First-principles data

Compound  System  Functional  Remark  Ga 4p character of the excess-electron orbital in the fragmented anion [%]  Ga 4s character of the excess-electron orbital in the fragmented anion [%]  H 1s character of the excess-electron orbital in the fragmented anion [%]  C 2p character of the excess-electron orbital in the fragmented anion [%]  Contribution from outside the free atoms' occupied shells to the added electron's orbital in the fragmented anion [%]  Excess-electron orbital RMS radius, dissociated anion [Å]
gaseous GaMe3(OMe2)  name: (dimethyl ether)trimethylgallium  ωB97M-V//ωB97X-D3(BJ)  the ion is at best metastable  58  14  9  6  9  2.4